Computed values

[HSE] Mg4SO3 [Amm2]: calculated band gap = 2.9 eV
[GGA-PBEsol] BeHgZnSe3 [Imm2]: calculated band gap = 0.7 eV